formula; symmetry; case; functional; remark; result
Sc₂AuGaGe₂; Pmm2, #25; -; rSCAN; -; density of states N(E) averaged over approximately EF ± 0.2 eV 0.431 states/eV per atom
GaBi; F4̄3m, #216; constrained to the GaSb lattice; GGA-PBE; doubtful; density of states N(E) averaged over approximately EF ± 0.2 eV 0.078 states/eV per atom
TiNbRu2; P4/mmm; +3.6% shear strain between [110] and [001]; GGA-PBE; -; "density of states N(E) averaged over approximately EF ± 0.2 eV 0.809 states/eV per atom; mean Fermi speed 3.209 10⁵ m/s; strain energy per atom 5.209 meV/atom; shear component of the stress tensor 3.071 GPa"
FeCo₃B₂; Fmm2, #42; -; LDA; -; "density of states N(E) averaged over approximately EF ± 0.2 eV 1.116 states/eV per atom; spin polarization ratio near the Fermi energy -49.45 %; largest local spin magnetic moment μ_spin 2.010 μB"
CsHgCl3; Pm-3m; on the lattice of CsPbCl3; GGA-PBE; doubtful; density of states N(E) averaged over approximately EF ± 0.2 eV 0.097 states/eV per atom
NbAlN₂; P3̄m1, #164; -; LDA; -; density of states N(E) averaged over approximately EF ± 0.2 eV 0.252 states/eV per atom
InGa; Aem2; -1.2% uniaxial strain along [001]; LAK; -; density of states N(E) averaged over approximately EF ± 0.2 eV 0.209 states/eV per atom
HfTiSi4; Amm2; -3% biaxial strain in the (001) plane; PW91; -; "density of states N(E) averaged over approximately EF ± 0.2 eV 0.238 states/eV per atom; strain energy per atom 27.51 meV/atom; avg. in-plane stress (+ = tension) -10.04 GPa"